Calculations on Fe₇Ga(PO₄)₈ in P1, No. 1 with r2SCAN+U yield an E_form of -2.2 eV atom⁻¹. Calculations on cubic perovskite SrSiO₃ with HSE06 with spin-orbit coupling where it matters, over all directions yield a CBM effective mass of 0.34 m_e. Calculations on LiSn₁₅Te₁₆ in Im3̄m, No. 229 (no spin) with r2SCAN+rVV10 yield an E_form of -0.3 eV atom⁻¹. With r²SCAN, we obtain for SrCaYRuO₆(101̄) in Pc, No. 7 a surface energy per unit area of 1.3 J m-2. With HSE06, we obtain for Ag₃BiSe₄ in Cm, No. 8 a calculated energy gap of 0.2 eV. Calculations on Zn₆Ti₃₆PN₂₃ in Cm, No. 8 (no spin) with r²SCAN yield a volume per atom of 11 Å3/atom. With HSE06, we obtain for HgGaSbTe in R3m, No. 160 a calculated smallest valence-to-conduction band separation at the same k-point of 0.23 eV. Calculations on Ti₆CrCo₅ in Cmmm, No. 65 with r²SCAN yield a modulus of rigidity of 86 GPa and a Young's modulus E of 219 GPa.